DFT results

Crystal & Space group & System & Theory & Remark & Most positive stable charge state [e] \\
\hline
alpha-quartz germanium oxide & P3$_1$21, trigonal & oxygen divacancy (V$_{O}$–V$_{O}$) & HSE06 & v_O–v_O(+4) may not be converged; shallow levels aren't counted & 4 \\
rhombohedral lanthanum aluminum oxide & - & Hf-Hf pair (Hf$_{Al}$–Hf$_{Al}$) & HSE06 & shallow levels aren't counted & 2 \\